First-principles data

We ran DFT-PBEsol on VNiSi (Pnma) and found that its volume is 12 Å^3/atom.